Computed values

bare RuAl(110), ordered monolayer of the phosphonic acid C6H6F9O3P (R-PO(OH)2 → RPO3H* + ½ H2, R = 1H,1H,2H,2H-perfluorohexyl), 2.28 molecules per nm², 2 per cell by rev-vdW-DF2 (remark: this kind of calculation missed its lab check; r2SCAN+rVV10's magnetism here may be an artefact) => z_max(molecules) − z_max(uncoated surface), excluding H atoms 7.7 Å
rutile TiO2, clean (110) surface, ordered monolayer of the carboxylic acid C7HF5O2 (R-COOH → RCOO* + H*, R = pentafluorophenyl, H* on a surface anion), coverage 3.49 molecules nm⁻², 2 per surface cell by rev-vdW-DF2 (remark: this kind of calculation missed its lab check; sensitive to the slab's thickness) => z_max(molecules) − z_max(uncoated surface), excluding H atoms 6.8 Å
adsorbate-free monoclinic ZrO2(001) surface, ordered monolayer of the amine C8H19N (R-NH2 → RNH2*, R = octyl), coverage 2.48 molecules nm⁻², 2 per surface cell by rev-vdW-DF2 (remark: this kind of calculation missed its lab check; includes a rearrangement of the surface) => z_max(molecules) − z_max(uncoated surface), excluding H atoms 5.8 Å